First-principles data

HSE06 on r2SCAN geometries run on amorphous In-Zn-O with In:Zn = 1:1, O atom (bonded to 3 In and 1 Zn; 2.94 Å from the defect) at an O vacancy (charge 0; the missing O was bonded to 3 In and 1 Zn; nearest metals Zn at 1.9 Å, In at 2.1 Å, In at 2.2 Å, In at 2.7 Å and Zn at 3.3 Å) (remark: such values missed their lab check; a learned potential made the glass; the structure isn't a minimum in HSE06; it may ionize in a larger cell) finished: quadrupole coupling C_Q of ¹⁷O = -2.63 MHz
HSE06 on r2SCAN geometries run on amorphous Ga-Zn-O with Ga:Zn = 1:1, O atom (bonded to 2 Ga and 1 Zn at 1.83 to 2.05 Å) (the lower in coupling of 2 such), sample 1, generated by quenching, no defect introduced (remark: such values missed their lab check; a learned potential made the glass) finished: quadrupole coupling C_Q of ¹⁷O = 5.11 MHz
r2SCAN meta-GGA run on amorphous In2O3, O atom (bonded to 4 In; 3.58 Å from the defect) at interstitial H (charge +1; as a hydroxyl; nearest metals In at 2.4 Å, In at 2.4 Å, In at 2.8 Å, In at 2.9 Å and In at 3.3 Å) (remark: such values missed their lab check; a learned potential made the glass) finished: quadrupole coupling C_Q of ¹⁷O = -1.05 MHz, field-gradient asymmetry η = 0.40
r2SCAN with semicore states run on amorphous In-Zn-O with In:Zn = 2:1, O atom (bonded to 4 In at 2.09 to 2.17 Å), sample 2, generated by quenching, no defect introduced (remark: such values missed their lab check; a learned potential made the glass) finished: quadrupole coupling C_Q of ¹⁷O = 0.75 MHz
LAK on r2SCAN geometries run on a-InGaZnO4, O atom (bonded to 3 In; 3.19 Å from the defect) at an O vacancy holding one H (charge -1; as H on metal; the missing O was bonded to 2 In and 1 Ga; nearest metals In at 1.9 Å, In at 2.5 Å, Ga at 3.1 Å, Ga at 3.7 Å and Ga at 3.8 Å) (remark: such values missed their lab check; a learned potential made the glass; it may ionize in a larger cell; metals trap two of the electrons, and in HSE06 such forms are almost never as stable as charge +1; the sign means little, as η is near 1) finished: quadrupole coupling C_Q of ¹⁷O = -4.66 MHz
r2SCAN meta-GGA run on amorphous In-Ga-Zn oxide (In:Ga:Zn = 3:1:1), O atom (bonded to 3 In and 1 Zn; 3.08 Å from the defect) at an O vacancy holding two H (charge 0; as two H on metals; the missing O was bonded to 1 In and 3 Zn; nearest metals Zn at 1.9 Å, Zn at 2.1 Å, In at 2.1 Å, Zn at 2.8 Å and Zn at 3.3 Å) (remark: such values missed their lab check; a learned potential made the glass) finished: quadrupole coupling C_Q of ¹⁷O = -2.23 MHz, field-gradient asymmetry η = 0.53
LAK on r2SCAN geometries run on amorphous InGaZnO_x (In/Ga/Zn molar ratio 1/4/1), O atom (bonded to 1 In and 2 Ga at 1.86 to 2.19 Å), sample 2, generated by quenching, no defect introduced (remark: such values missed their lab check; a learned potential made the glass) finished: quadrupole coupling C_Q of ¹⁷O = 6.14 MHz
LAK on r2SCAN geometries run on a-Ga2O3, O atom (bonded to 3 Ga; 3.94 Å from the defect) at an O vacancy (charge +2; the missing O was bonded to 3 Ga; nearest metals Ga at 1.8 Å, Ga at 2.2 Å, Ga at 2.4 Å, Ga at 2.4 Å and Ga at 3.2 Å) (remark: such values missed their lab check; a learned potential made the glass; includes a lasting rearrangement of the glass; the sign means little, as η is near 1) finished: quadrupole coupling C_Q of ¹⁷O = -4.72 MHz
LAK on r2SCAN geometries run on amorphous In-Ga-Zn oxide (In:Ga:Zn = 4:1:1), O atom (bonded to 2 In and 1 Zn at 1.98 to 2.09 Å), defect-free, quenched sample 1 (remark: such values missed their lab check; a learned potential made the glass) finished: quadrupole coupling C_Q of ¹⁷O = 5.73 MHz
HSE06 on r2SCAN geometries run on amorphous InGaZnO_x (In/Ga/Zn molar ratio 1/2/1), O atom (bonded to 2 In, 1 Ga and 1 Zn; 3.95 Å from the defect) at interstitial H (charge -1; as a hydroxyl; nearest metals Zn at 2.3 Å, Ga at 2.4 Å, Zn at 2.9 Å, In at 2.9 Å and Ga at 3.0 Å) (remark: such values missed their lab check; a learned potential made the glass; metals trap two of the electrons, and in HSE06 such forms are almost never as stable as charge +1; includes a lasting rearrangement of the glass) finished: quadrupole coupling C_Q of ¹⁷O = 3.52 MHz
LAK on r2SCAN geometries run on amorphous InGaZnO_x (In/Ga/Zn molar ratio 4/2/3), O atom (bonded to 1 In and 2 Ga; 2.10 Å from the defect) at an O vacancy holding two H (charge +2; as one H on metal and a hydroxyl; the missing O was bonded to 3 In; nearest metals In at 2.1 Å, In at 2.5 Å, Zn at 2.8 Å, In at 2.9 Å and Zn at 3.4 Å) (remark: such values missed their lab check; a learned potential made the glass) finished: quadrupole coupling C_Q of ¹⁷O = 3.80 MHz
LAK on r2SCAN geometries run on amorphous InGaZnO_x (In/Ga/Zn molar ratio 2/2/1), O atom (bonded to 1 In, 1 Ga and 1 Zn; 3.88 Å from the defect) at interstitial H (charge +1; as a hydroxyl; nearest metals Ga at 2.4 Å, Zn at 2.6 Å, In at 2.7 Å, Ga at 2.8 Å and In at 2.9 Å) (remark: such values missed their lab check; a learned potential made the glass) finished: quadrupole coupling C_Q of ¹⁷O = 4.50 MHz